Simulation summary

Crystal	Space group	System	Theory	Minimum C-Mo distance [Å]
molybdenum	Im-3m, No. 229	interstitial C paired with Ru substituting for Mo, 108-site supercell, pair separation 2.11 Å, 4 common host neighbors, C coordinated by 5 Mo	r²SCAN	1.95